{"compound": "Co1 Ni1 Si2 Y1", "space_group": "#119", "method": "DFT-r2SCAN", "net magnetic moment μ [Bohr magnetons per atom]": 0.26}
{"compound": "Ga1 Pd5 Sc6", "space_group": "#65", "method": "DFT-r2SCAN", "CIELAB lightness L*": 69, "redness (a*)": 9, "yellowness (b*)": 19, "CIELAB chroma": 20}
{"compound": "Fe1 Ge1 K2 Te4", "space_group": "#121", "method": "r2SCAN+rVV10", "formation enthalpy [eV per atom]": -0.58}
{"compound": "Br6 Li1 Np1 Rb1", "space_group": "#163", "method": "r2SCAN+rVV10", "atomic volume [Å^3/atom]": 35.9}
{"compound": "Ca1 Rh2 Sn2", "space_group": "#139", "method": "DFT-r2SCAN", "principal component of the electric field gradient at the tin site [×10²¹ V/m²]": 6.84, "asymmetry parameter of the electric field gradient at Sn": 0.00}
{"compound": "CrF5", "space_group": "P21", "method": "r2SCAN+U+rVV10", "electron m* (∥ b) [m0]": 7.8}
{"compound": "As4 Ga4 S1 Zn1", "space_group": "#160", "method": "DFT-r2SCAN", "zinc 3d occupation number per atom": 10, "occupied Zn 3d band centre relative to the VBM [eV]": -7.28, "gallium 4s occupation number per atom": 1.0, "occupied Ga 4s band centre relative to the VBM [eV]": -7.18, "gallium 4p occupation number per atom": 1.8, "arsenic 4s occupation number per atom": 1.4}
{"compound": "layered LiCoO2", "method": "DFT-HSE06", "theoretical bandgap [eV]": 4.23}
{"compound": "Ga2 Ni3 Y1", "space_group": "#191", "method": "DFT-r2SCAN", "atomic volume [Å^3/atom]": 14.6}
{"compound": "B2 Cu2 Ni5 Si1", "space_group": "#127", "method": "DFT-r2SCAN", "principal component of the electric field gradient at the boron site [×10²¹ V/m²]": -0.48, "asymmetry parameter of the electric field gradient at B": 0.38, "B quadrupolar coupling magnitude [MHz]": 0.475, "highest B NQR frequency [MHz]": 0.243}
{"compound": "Cl4 F2 Rb2 W1", "space_group": "#12", "method": "r2SCAN+U+rVV10", "formation enthalpy [eV per atom]": -2.12}
{"compound": "Cu3 Ga3 Ti2", "space_group": "#47", "method": "DFT-r2SCAN", "unscreened free-carrier plasma energy ħω_p [eV]": 3.84, "smallest eigenvalue of the unscreened plasma frequency tensor [eV]": 3.63, "lowest plasmon energy [eV]": 15.77, "fraction of incident sunlight absorbed by an opaque specimen [%]": 46, "luminous transmittance of a 10 nm thick film [%]": 32, "spectral width of the indefinite-permittivity range [eV]": 0.00}